Crystal  Space group  System  Theory  Remark  Result
Ag$_3$AlGa$_2$Se$_6$  I$\bar{4}$, No. 82  (105) facet, terminated by GaSe over Se, GaSe, Ag, Se, Ag and GaSe, from the bulk band edges  DFT-r2SCAN  -  electron affinity 4.62 eV
rubidium tetraiodozincate  P2$_1$/m, No. 11  (001) facet, terminated by Rb over I  r²SCAN+rVV10  -  filled surface states above valence top 0.12 eV; tensile surface stress averaged over directions 0.1 N/m
orthorhombic dicalcium silicide  Pnma, No. 62  Pr$_{Ca}$ defect, 4c (0.15, 0.25, 0.58)  DFT-HSE06  further charges may be stable; 4f levels left out  transition level above valence band (+1/0) 0.71 eV; transition level below conduction band (+1/0) 0.00 eV
monoclinic hafnium oxide  -  Si$_{Hf}$-F$_{i}$ pair  PBE0  Si_Hf–F_i(+2) can rearrange into a lower defect; Si_Hf–F_i can rearrange into a lower defect; the host may rearrange around Si_Hf–F_i(+2); F_i(+1) can rearrange into a lower defect; F_i can rearrange into a lower defect  binding energy (positive if they attract) (Si_Hf(+1) + F_i(+1) → Si_Hf–F_i(+2)) 0.32 eV